Simulation summary

When Ag2HfSiO5 (#14) is calculated with r²SCAN+rVV10, the net magnetic moment μ is 0.00 μB/atom.